Computed values

optB88-vdW predicts that C$_6$H$_{10}$Cl$_4$N$_4$Sn (P-1) has a computed E$_g$ (direct) of 1.678 eV.